With r2SCAN on HSE06 geometries, we obtain for As replacing Al (As_Al) in alpha-alumina (charge -1, spin 1/2, about C3 symmetry, nucleus: Al with 6 O at 1.89 to 1.95 Å, 3.11 Å from the atom with the most spin) (remark: the isotropic part lacks core polarization) an isotropic component of the aluminum-27 hyperfine interaction of -2.34 MHz and an axial part b of the aluminum-27 hyperfine interaction (A∥ = A_iso + 2b) of 0.56 MHz.